According to r2SCAN+rVV10, HBr adsorbed on β-Si3N4(10-10) with 4.5 NH2 and 4.5 NH per nm² (coverage 0.76 per nm², reacted: split into Br (unbound) and H (on N), 1 Br-H bond opened) (remark: not checked against measurements; other products may be lower) has a reactive adsorption energy from the gas (negative if exothermic) of -1.77 eV.

According to r2SCAN+rVV10, ZrCp(NMe2)3 adsorbed on Ge(100)-(2×1), with one OH and one H on each dimer, and every OH on the same side of the row (coverage 0.78 per nm², reacted: ZrC11H25N3O (with H2O from the surface, on Ge)) (remark: not checked against measurements; other products may be lower) has a reactive adsorption energy from the gas (negative if exothermic) of -2.14 eV.